With r2SCAN+rVV10, we obtain for Fm-3m KCl(100) on F-43m ZnTe(110), fit 2 a W_sep of 0.167 J m⁻², a shortest distance across the interface of 2.46 Å and an interfacial dipole of -1.16 eV.

Calculations on Fm-3m TbAs(100) on Fm-3m BaO(100) with r2SCAN+rVV10 (remark: this method failed a lab check: work of separation) yield a W_sep of 0.638 J m⁻².

With r2SCAN+rVV10, we obtain for cubic CoAl (111)/cubic ZrO2 (111) (remark: this method failed a lab check: work of separation) a W_sep of 1.79 J m⁻².

Calculations on Fm-3m CsF(110) on I-42d CuGaSe2(101) with r2SCAN+rVV10 yield a W_sep of 0.498 J m⁻², a shortest distance across the interface of 1.82 Å and an interfacial dipole of -1.70 eV.